{"formula": "Mo(NMe2)4 adsorbed on W(110), with half a layer of O in threefold hollows (2×1)", "case": "molecular adsorption, coverage 0.88 nm⁻²", "xc": "vdW-DF2", "min. d(N–W), adsorbate N to surface W [Å]": 2.31}